Computed values

hydroxylated ($\bar{1}$11) surface of monoclinic HfO$_2$ with 2.3 terminal and 2.3 bridging OH groups per nm², surface Hf atom (bonded to 7 O, and to F of the adsorbate; 1.9 Å below the adsorbate-free surface's top heavy atom) beside intact adsorbed WF6, surface coverage 0.76 nm⁻² by r2SCAN+rVV10 -> minimum bond distance r$_{min}$(Hf–O) 2.00 Å, largest bond length d(Hf–O) 2.38 Å, Hf–F(ads) bond length 2.14 Å